DFT results

At the Boltzmann equation in r²SCAN level, AlO3Si (space group P-31m, no. 162) shows a proportion of κ_L due to wave-like phonon tunnelling at room temperature (Boltzmann equation, r2SCAN) of 1.00 %, a max-to-min anisotropy ratio of the phonon thermal conductivity at room temperature from r²SCAN BTE calculations of 1.50, a r2SCAN BTE phonon thermal conductivity κ_ph in the direction of poorest heat conduction at room temperature of 45.72 W/(m K), a mean phonon Γ/ω at room temperature (r2SCAN BTE) of 0.50 % and a Tr(κ_L)/3 (r2SCAN, T = 300 K) of 61.0 W/(m K).
According to Boltzmann equation in r²SCAN+rVV10, CaGeLi2O4 (space group I-42m, no. 121) has a proportion of κ_L due to wave-like phonon tunnelling at room temperature (Boltzmann equation, r2SCAN) of 4.01 %, a max-to-min anisotropy ratio of the phonon thermal conductivity at room temperature from r²SCAN BTE calculations of 1.51, a r2SCAN BTE phonon thermal conductivity κ_ph in the direction of poorest heat conduction at room temperature of 6.66 W/(m K), a mean phonon Γ/ω at room temperature (r2SCAN BTE) of 1.72 % and a Tr(κ_L)/3 at room temperature from DFT (r2SCAN) and the Boltzmann transport equation of 8.94 W/(m K).